DFT results

| Crystal | Symmetry | System | Functional | Liquid density at 1200 K from ab initio molecular dynamics [g/cc] | Average diffusion constant of atoms in the liquid at T = 1200 K by ab initio MD [10⁻⁵ cm²/s] | AIMD DOS at E_F of the melt at 1200 K [per eV and atom] |
|---|---|---|---|---|---|---|
| BaZnGe3 | Pnma | temperature: 1200, phases: melt | r2SCAN | 4.97 | 2.7 | 0.40 |